Simulation summary

When the 193Ir Mössbauer spectrum of Ba2Ir3 (space group Cmce) is calculated with r²SCAN, the mean isomer shift against Ir metal is 1.88 mm/s. We ran r²SCAN on the 193Ir Mössbauer spectrum of GaIr2 (space group C2/m) and found that its mean isomer shift against Ir metal is -0.41 mm/s. We ran r²SCAN on the 193Ir Mössbauer spectrum of Ir4Ti3Zn (space group Pmma) and found that its mean isomer shift against Ir metal is 0.80 mm/s. When the 193Ir Mössbauer spectrum of CaIr9La2 (space group R-3m) is calculated with r²SCAN, the mean isomer shift against Ir metal is 0.97 mm/s. When the 193Ir Mössbauer spectrum of Ir2Sb2VY (space group Pmn2_1) is calculated with r²SCAN, the mean isomer shift against Ir metal is 0.43 mm/s. When the 193Ir Mössbauer spectrum of Mg5Ir3 (space group Cmmm) is calculated with r²SCAN, the mean isomer shift against Ir metal is -0.14 mm/s. We ran r²SCAN on the 193Ir Mössbauer spectrum of CaIr5Zn7 (space group Imm2) and found that its mean isomer shift against Ir metal is 0.03 mm/s. We ran r²SCAN on the 193Ir Mössbauer spectrum of Ba2Ir3PdSn4 (space group P-4m2) and found that its mean isomer shift against Ir metal is 0.13 mm/s. We ran r²SCAN on the 193Ir Mössbauer spectrum of B4Ca2Ir3Rh3 (space group P2/m) and found that its mean isomer shift against Ir metal is -0.06 mm/s. We ran r²SCAN on the 193Ir Mössbauer spectrum of HfIr6Sc5 (space group Immm) and found that its mean isomer shift against Ir metal is 1.15 mm/s. When the 193Ir Mössbauer spectrum of Cr3Ir4Ru (space group Pmma) is calculated with r²SCAN, the mean isomer shift against Ir metal is 1.04 mm/s. When the 193Ir Mössbauer spectrum of FeIr5V4 (space group P4/mmm) is calculated with r²SCAN, the mean isomer shift against Ir metal is 1.15 mm/s. When the 193Ir Mössbauer spectrum of IrPZr (space group P2_1/m) is calculated with r²SCAN, the mean isomer shift against Ir metal is -0.73 mm/s. We ran r²SCAN on the 193Ir Mössbauer spectrum of Ir3Ni4Zn (space group C2/m) and found that its mean isomer shift against Ir metal is 0.51 mm/s. When the 193Ir Mössbauer spectrum of Ir3La2RuSb4 (space group P-4m2) is calculated with r²SCAN, the mean isomer shift against Ir metal is -0.39 mm/s. When the 193Ir Mössbauer spectrum of Rh4Ir3Zn (space group C2/m) is calculated with r²SCAN, the mean isomer shift against Ir metal is 0.50 mm/s.